BiLi2NbO6 (R3) / DFT-PBE / average electron effective mass: 0.72 m0